First-principles data

CaH$_2$P$_4$O$_{12}$ [#14] | r²SCAN | modulus of rigidity: 23.8 GPa | Young's modulus: 58.7 GPa | Poisson's ratio: 0.23 | theoretical density: 2.43 g/cm³ | bulk modulus −V(∂P/∂V): 33.0 GPa | A$_U$: 0.94
CaMnAl9 [P63/mmc] | r²SCAN | modulus of rigidity: 19.1 GPa | Young's modulus: 52.7 GPa | Poisson's ratio: 0.38 | theoretical density: 2.86 g/cm³ | bulk modulus −V(∂P/∂V): 73.8 GPa | A$_U$: 6.5
Cu3Au2Si [Cm] | r²SCAN | modulus of rigidity: 28.7 GPa | Young's modulus: 80.5 GPa | Poisson's ratio: 0.40 | theoretical density: 12.1 g/cm³ | bulk modulus −V(∂P/∂V): 136 GPa | A$_U$: 4.1
Sr$_4$GaSb$_4$ [#137] | r2SCAN+rVV10 | modulus of rigidity: 17.2 GPa | Young's modulus: 44.7 GPa | Poisson's ratio: 0.30 | theoretical density: 4.86 g/cm³ | bulk modulus −V(∂P/∂V): 38.0 GPa | A$_U$: 1.2
zavaritskite (BiOF) [P4/nmm] | r²SCAN | modulus of rigidity: 32.7 GPa | Young's modulus: 88.6 GPa | Poisson's ratio: 0.35 | theoretical density: 9.31 g/cm³ | bulk modulus −V(∂P/∂V): 99.7 GPa | A$_U$: 1.5 [experiment: density 9.21 g/cm³ (zavaritskite, from X-ray cell)]
MgMn5O8 [I-4m2] | r2SCAN+U | modulus of rigidity: 55.0 GPa | Young's modulus: 146 GPa | Poisson's ratio: 0.33 | theoretical density: 4.55 g/cm³ | bulk modulus −V(∂P/∂V): 140 GPa | A$_U$: 1.1
BaNi$_3$(P$_2$O$_7$)$_2$ [#14] | r2SCAN+U | modulus of rigidity: 54.8 GPa | Young's modulus: 139 GPa | Poisson's ratio: 0.26 | theoretical density: 4.24 g/cm³ | bulk modulus −V(∂P/∂V): 96.2 GPa | A$_U$: 0.17
InCrSbF$_6$ [#1] | r2SCAN+U+rVV10 | modulus of rigidity: 8.7 GPa | Young's modulus: 23.2 GPa | Poisson's ratio: 0.33 | theoretical density: 4.66 g/cm³ | bulk modulus −V(∂P/∂V): 20.8 GPa | A$_U$: 3.4
TiNi$_6$In [#123] | r²SCAN | modulus of rigidity: 85.7 GPa | Young's modulus: 224 GPa | Poisson's ratio: 0.31 | theoretical density: 8.92 g/cm³ | bulk modulus −V(∂P/∂V): 192 GPa | A$_U$: 0.94
full-Heusler Co$_2$MnAl | r²SCAN | modulus of rigidity: 118 GPa | Young's modulus: 296 GPa | Poisson's ratio: 0.25 | theoretical density: 7.31 g/cm³ | bulk modulus −V(∂P/∂V): 198 GPa | A$_U$: 1.0
Y$_2$Mn$_3$FeGe$_4$ [#115] | r²SCAN | modulus of rigidity: 57.3 GPa | Young's modulus: 142 GPa | Poisson's ratio: 0.24 | theoretical density: 6.48 g/cm³ | bulk modulus −V(∂P/∂V): 90.3 GPa | A$_U$: 0.05
La$_3$PdPt$_2$Sn$_3$ [#189] | r²SCAN | modulus of rigidity: 42.7 GPa | Young's modulus: 112 GPa | Poisson's ratio: 0.31 | theoretical density: 9.77 g/cm³ | bulk modulus −V(∂P/∂V): 95.2 GPa | A$_U$: 0.10